DFT results

6R-CaGe2 (space group R-3m) | SevenNet-0 (machine-learned potential) | volume 24 Å³/atom
hexagonal ordered Sn0.5Ge0.5 (space group P63mc, no. 186) | PET-OMAD-S (machine-learned potential) | volume 29 Å³/atom